Computed values

Within HSE06, V_{Si}⁰ (next to 3 Mo, 5 Si and 2 Ta) in Ta2MoGe2Si4 (C2) (27-atom cell) is found to have a density of electronic states g(E) within roughly 0.4 eV on either side of the Fermi level of 0.262 states/eV per atom.
Within SevenNet-l3i5 (machine-learned potential), MnPt3Cu (Cmcm) (remark: not the ground state) is found to have a bulk modulus B of 215 GPa.
As substituting for Al in hcp Al (P63/mmc) (1 in 36) was studied in PET-MAD-S 1.6 (machine-learned potential), where its substitution energy E_sub equals 0.67 eV.
Fe_{Al} in HfZrInAl (P4mm) (1 in 8) was studied in r²SCAN+rVV10, where its substitution energy E_sub equals 1.07 eV.
Within PBEsol, the CrFeCoGa(110) surface (F-43m) (8.0 Å film) (remark: doubtful) is found to have a mean distance to the closest neighbouring atom of 2.344 Å, a slab thickness d between the centres of the outermost atoms of 6.486 Å and a shortest nearest-neighbor distance of 2.248 Å.
Within PBEsol, Cd_{Tl} in TlSn2Br5 (Fmmm) (1 in 4) is found to have an a-axis lattice constant of 11.54 Å, a b of 11.54 Å, a c of 14.20 Å, an avg. dopant–NN distance (10 neighbors) of 3.515 Å and a lattice volume change on a per-atom basis of -0.252 %.
Within r2SCAN, the CaNi4Si6(001) surface (I-42m) (8.4 Å film) is found to have a vacuum work function of 4.54 eV.
Within HSE12s, V_{Ag}⁰ (14-fold site) in SrAg8Ga4 (C2/m) (26-atom cell) is found to have a density of electronic states g(E) within roughly 0.4 eV on either side of the Fermi level of 0.272 states/eV per atom.
Within BEEF-vdW, the Y2RuF2(100) surface (I4/mmm) (3.5 Å film) is found to have a density of electronic states g(E) within roughly 0.2 eV on either side of the Fermi level of 0.272 states/eV per atom.
Within HSE06, vanadium on the aluminum site in Rh2O3(II)-type alumina (12.5% V) (remark: doubtful) is found to have a largest atomic spin magnetic moment of 1.617 μB.
Within PBEsol, BaSrZrTiO6 (F-43m) is found to have an elastic Debye temperature θD of 585.5 K.
ordered W1.5Mo0.5Cr (P4/mmm) was studied in HSEsol, where its calculated electronic band gap equals 0.00 eV.
A neutral vanadium antisite on the iridium site in V6IrAl (Pm-3) (32-atom cell) was studied in mBEEF, where its density of electronic states g(E) within roughly 0.4 eV on either side of the Fermi level equals 0.889 states/eV per atom.
Within PBEsol, Y_{i}⁰ in barium yttrium oxide (Fd-3m) (28-atom cell) (remark: doubtful) is found to have a cell spin magnetic moment of 0.110 μB and a largest atomic spin magnetic moment of 0.010 μB.
Within HSE06, Sb_{Sn} (next to 2 Ge and 2 Sn) in ordered Sn0.4Ge0.6 (C2) (1 in 12) is found to have a density of electronic states g(E) within roughly 0.4 eV on either side of the Fermi level of 0.169 states/eV per atom.
A neutral O interstitial in MnCoPd6 (P4/mmm) (32-atom cell, from the pure elements) was studied in r²SCAN+rVV10 (remark: doubtful: it includes the strain energy of another functional's geometry), where its ΔEf equals -0.07 eV.
Within GAM, the TiTaMoAl(110) surface (P4mm) (9.2 Å film) is found to have a density of electronic states g(E) within roughly 0.2 eV on either side of the Fermi level of 0.836 states/eV per atom.
Hf2Ta3Si4 (P2_1/c) was studied in PBEsol (remark: without LO-TO splitting), where its maximum zone-center phonon frequency (no LO-TO splitting) equals 468 1/cm.
Within HSE06, Si_{In}⁰ in Ca3CuIn3Si2 (P31m) (27-atom cell, from the pure elements) (remark: doubtful: it includes the strain energy of another functional's geometry) is found to have a ΔEf of 0.69 eV.
Within r²SCAN+SOC, the Ag8Ga(110) surface (I4/mmm) (12.1 Å film) is found to have a vacuum work function of 4.13 eV.
ThOPo (P4/nmm) was studied in r²SCAN+D3(BJ), where its hole eff. mass (directional harmonic avg.) equals 0.315 m0.
Within HSE06, the (100) surface of SrAg2Te2 (I4/mmm) (4.2 Å film) is found to have a calculated minimum direct energy gap of 1.030 eV.
A neutral Ag-on-Pd antisite in Ca4PdAg (P4/mmm) (24-atom cell) was studied in HSE06, where its density of electronic states g(E) within roughly 0.4 eV on either side of the Fermi level equals 0.486 states/eV per atom.
A (10-10) film of Ca2MgRh3 (about 10 Å thick (on the ordered crystal's own axes), with Sr for the outermost Ca) was studied in PBEsol, where its mean distance to the closest neighbouring atom equals 2.720 Å, its separation of the outermost nuclei along the surface normal equals 8.564 Å and its separation between a replacement atom and the closest atom in the rest of the thin film equals 3.054 Å.